Computed values

the 180° domain wall on (100) in polar orthorhombic (Pca21) HfO2, with the tetragonal pattern kept and the polar layers in register, strained across the polar axis by 0% along a and +1.5% along b | HSE06 on r²SCAN+rVV10 geometries (remark: not checked against measurements) | domain wall energy: 185.9 mJ/m² | domain-wall migration barrier for a one-step shift of the whole wall, with O staying in its cation tetrahedron: 127.1 mJ/m²
the 180° domain wall on (100) in polar orthorhombic (Pca21) ZrO2, with the tetragonal pattern kept and the polar layers shifted by half a cell, strained across the polar axis by 0% along a and -3% along b | r²SCAN+rVV10 (remark: not checked against measurements) | domain wall energy: 499.4 mJ/m² | domain-wall migration barrier for a one-step shift of the whole wall, with O staying in its cation tetrahedron: 3.7 mJ/m² | polarization step across the wall, oxygen staying in its cation tetrahedron: 120.8 μC cm⁻² | expansion normal to the domain wall: 10 pm
the 180° domain wall on (21-30) in wurtzite AlN, an IDB* with a kink every 2½ cells, whose step moves those kinks, at -4% biaxial strain across the polar axis | r²SCAN+rVV10 (remark: not checked against measurements) | domain wall energy: 349.1 mJ/m² | E_a for one-step motion of the whole domain wall, per unit area: 305.6 mJ/m² | change in polarization across the domain wall: 310.0 μC cm⁻²
180° polarization domain wall on the (100) plane of orthorhombic Hf0.5Zr0.5O2 (space group No. 29, Pca2_1), with the tetragonal pattern kept and the polar layers in register, cations ordered in planes that alternate along c, at -1% biaxial strain across the polar axis | LDA on r²SCAN+rVV10 geometries (remark: not checked against measurements; the cell's two walls differ) | domain wall energy: 255.1 mJ/m² | domain-wall migration barrier for a one-step shift of the whole wall, with O staying in its cation tetrahedron: 93.1 mJ/m²